Task: estimate the DFT-r2SCAN result for barium gold oxide (BaAuO2) in C2/m, monoclinic.
Answer: stiffness matrix element C46 9.8 GPa

Q: What does r²SCAN+rVV10 give for LaSiTe3 in P21/c?
A: The ratio of bulk to shear moduli (K/G) is 2.06, the longitudinal acoustic velocity is 3.35 km/s, the transverse elastic wave velocity v_t is 1.82 km/s, the average sound velocity is 2.03 km/s, the Debye temperature T_D is 190 K and the κ_ph,min is 0.39 W/m-K.

Task: estimate the DFT-r2SCAN result for Hf2Pd2Ag2InAl in P-4m2.
Answer: EFG tensor eigenvalue V_zz for In 1.97 ×10²¹ V/m², EFG asymmetry parameter η at the In site 0.00, In quadrupolar coupling constant C_Q (absolute value) 36.9 MHz, position of the highest-frequency peak in the indium NQR spectrum 6.14 MHz, EFG tensor eigenvalue V_zz for Al 0.43 ×10²¹ V/m² and EFG asymmetry parameter η at the Al site 0.00

Task: estimate the r²SCAN shifted to the HSE06 gap result for cobalt tin telluride (Co2Sn3Te3) in R-3, rhombohedral.
Answer: n_∞ 4.39, ε_inf 19.3, index of refraction at 589 nm 5.61, long-wavelength birefringence 0.034, birefringence value (Δn) at λ = 589 nm 0.080 and direct absorption edge (α = 1 μm⁻¹) 1.19 eV